DFT results

* Rb2MnCl6 (Fm-3m), spins up-up-down-down: PBEsol mean nearest-neighbour (NN) spacing 2.528 angstrom
* trigonal LaGeTeO6 (P312, No. 149): SOGGA11 ΔEf -1.58 eV/atom
* monoclinic Ge3S4Te2 (C2/m, No. 12): HSE06+D3(BJ) electronic DOS in a window of about ±0.2 eV centered on the Fermi energy 0.160 states/eV per atom
* rhombohedral CaAl2As2 (R-3m, No. 166): HSE06 V/N 23.3 Å³ per atom
* tetragonal Sc2LiCu2 (I4/mmm, No. 139), in the Sc2PtCu2 lattice: vdW-DF-cx electronic DOS in a window of about ±0.2 eV centered on the Fermi energy 0.610 states/eV per atom
* tetragonal ScIr2Co (P4/mmm, No. 123): PBEsol magnetic moment per atom 0.16 μB per atom
* orthorhombic PtSi2 (Pnnm, No. 58), in the PtGe2 lattice: PBEsol calculated band gap Eg 0.00 eV
* cubic antiperovskite Sr3SiO (Pm-3m, No. 221): r2SCAN ΔEf -1.49 eV/atom
* sulvanite-type Cu3VSe4, input structure: Cmm2, No. 35: MACE-MPA-0 (machine-learned potential) V/N 22.5 Å³ per atom
* β-CrPO4 (Cmcm), spins alternating (010) planes: PBEsol D_calc 3.977 g/cc, mean nearest-neighbour (NN) spacing 1.607 angstrom
* rhombohedral Ga2NAs (R3m, No. 160), biaxially strained by +1.6% in the (0001) plane: PBEsol+SOC electronic DOS in a window of about ±0.2 eV centered on the Fermi energy 0.115 states/eV per atom
* monoclinic C12F8N4S2 (C2/m, No. 12), under 4.5 GPa pressure: TASK (remark: doubtful: the k-mesh, or the interpolation on it, may be too coarse) calculated band gap Eg 0.00 eV
* orthorhombic WNi2 (Cmcm, No. 63), ε_biax = +2% in the (001) plane, all other strains zero: MS-PBEl electronic DOS in a window of about ±0.2 eV centered on the Fermi energy 0.754 states/eV per atom
* MgGa2Te4 (P-42m): LDA median photon energy of the optical transitions 3.655 eV
* monoclinic CsHN2MoO9 (P2_1/c, No. 14): r2SCAN bulk elastic modulus 9 GPa
* Cr3As2O8 (P-1): HSE06 (remark: not the ground state) D_calc 4.195 g/cc, mean nearest-neighbour (NN) spacing 1.756 angstrom, length of lattice vector a 5.166 angstrom, unit-cell parameter b 5.743 angstrom, lattice constant c 6.538 angstrom, average distance from the Cr site to its 4 nearest neighbors 2.027 angstrom
* orthorhombic Mg2STe (Pmc2_1, No. 26): PBEsol ΔEf -1.10 eV/atom
* orthorhombic Pb2STe (Cmmm, No. 65): r2SCAN ΔEf -0.56 eV/atom
* monoclinic Hf2RuGe (P2_1/m, No. 11): r2SCAN D_calc 11.98 g/cc, mean nearest-neighbour (NN) spacing 2.702 angstrom, length of lattice vector a 5.411 angstrom, unit-cell parameter b 4.155 angstrom, lattice constant c 7.008 angstrom, cell angle beta (conventional cell) 111.0 °
* hexagonal SrNiPdGe (P-6m2, No. 187): PBEsol electronic DOS in a window of about ±0.2 eV centered on the Fermi energy 0.564 states/eV per atom
* RuCoNiSi6 (Imm2): r2SCAN+rVV10 (remark: doubtful: it includes the strain energy of another functional's geometry) ΔEf -0.38 eV/atom
* cubic Mn13Sn3 (Pm-3m, No. 221): PBEsol+DMFT maximum long-time d-shell magnetic moment in the paramagnetic phase 3.543 μ_B, largest instantaneous d-shell moment m_inst 3.692 μ_B
* triclinic BaSi7P10 (P1, No. 1), biaxially strained by -0.8% in the (001) plane: HSE06 calculated minimum direct band gap 1.479 eV, strain energy 1.215 meV per atom, mean in-plane stress σ∥ (positive = tensile) -1.187 GPa
* monoclinic CaAu2GeS2Se2 (C2, No. 5), ε_biax = +2.4% in the (100) plane, all other strains zero: r2SCAN+D3(BJ) hole eff. mass (directional harmonic avg.) 0.655 m_e, strain energy 6.063 meV per atom, mean in-plane stress σ∥ (positive = tensile) 1.695 GPa
* orthorhombic Hg2ZnSSe2 (Cmc2_1, No. 36): Stillinger-Weber (force field) minimum optical phonon frequency ω_min at the Γ point (imaginary modes negative) 54.62 1/cm
* orthorhombic W3MoO12 (Pmmm, No. 47), biaxially strained by -1.6% in the (010) plane: PBEsol strain energy 10.53 meV per atom, mean in-plane stress σ∥ (positive = tensile) -7.550 GPa
* monoclinic Y4SnAsS2 (P2/m, No. 10): PBEsol electronic DOS in a window of about ±0.2 eV centered on the Fermi energy 0.359 states/eV per atom, Hill-averaged shear modulus GH 46.19 GPa, Young's modulus (Voigt–Reuss–Hill average) 116.2 GPa, Poisson's ratio (Voigt–Reuss–Hill average) 0.258, speed of sound (longitudinal, polycrystalline) 5.094 km s⁻¹, isotropic aggregate VS 2.909 km s⁻¹
* monoclinic Cu2Al2SiGeSe8 (C2, No. 5): r2SCAN average distance from the Al site to its 4 nearest neighbors 2.406 angstrom
* AuCuIn2Bi4 (P3m1), +1% biaxial strain in the (0001) plane: PET-OMat-S (machine-learned potential) strain energy 0.749 meV per atom, mean in-plane stress σ∥ (positive = tensile) 0.434 GPa
* trigonal SnSi3CGe3 (P3m1, No. 156): PBEsol electronic DOS in a window of about ±0.2 eV centered on the Fermi energy 0.064 states/eV per atom
* Mg3P2 (C2/m), -2.4% biaxial strain in the (001) plane: PBEsol calculated band gap Eg 1.26 eV [measured: unstrained Mg3P2 (Ia-3): band gap = 1.6 eV (approximate value)]
* rhombohedral PtPd2Ge4 (R-3m, No. 166): HSE06 calculated band gap Eg 0.00 eV